Computed values

PtBi2Te (Pnma) by r²SCAN+rVV10 -> volume 26.7 Å³ per atom
Na<sub>2</sub>BaMnF<sub>6</sub> (R3, no. 146) by r²SCAN+U -> volume 15.0 Å³ per atom
Sr2Au4Ga3Ge (P-4m2) by r2SCAN meta-GGA -> volume 21.4 Å³ per atom
Nb<sub>2</sub>CSeS (P3m1, no. 156) by r²SCAN+rVV10 -> volume 16.7 Å³ per atom
NaLiTlF5 (C2/c) by r2SCAN meta-GGA -> volume 14.3 Å³ per atom
BaNi3Au2 (P6/mmm) by r2SCAN meta-GGA -> volume 18.0 Å³ per atom
KTlAsSe<sub>3</sub> (Pmmn, no. 59) by r²SCAN+rVV10 -> volume 30.5 Å³ per atom
AcMn<sub>3</sub>Cr<sub>4</sub>O<sub>12</sub> (Im-3, no. 204) by r²SCAN+U -> volume 10.3 Å³ per atom
K8PaO6 (R-3) by r²SCAN+rVV10 -> volume 26.3 Å³ per atom
CsHg<sub>2</sub>MnI<sub>8</sub> (P-1, no. 2) by r²SCAN+U+rVV10 -> volume 40.8 Å³ per atom
K<sub>4</sub>CdF<sub>6</sub> (R-3c, no. 167) by r2SCAN meta-GGA -> volume 17.6 Å³ per atom
C<sub>10</sub>H<sub>12</sub>N<sub>2</sub>O<sub>6</sub>SZn (C2/c, no. 15) by r²SCAN+rVV10 -> volume 9.6 Å³ per atom